Simulation summary

am-InGaZnO<sub>4</sub>, O atom (bonded to 3 Ga; 2.70 Å from the defect) at an O vacancy (charge +2; the missing O was bonded to 2 In and 1 Zn; nearest metals In at 2.2 Å, Ga at 2.4 Å, Zn at 2.7 Å, Ga at 3.0 Å and In at 3.0 Å) / HSE06 on r²SCAN geometries (remark: such values missed their lab check; a learned potential made the glass) / electric quadrupole coupling constant C_Q of the O-17 nucleus 5.34 MHz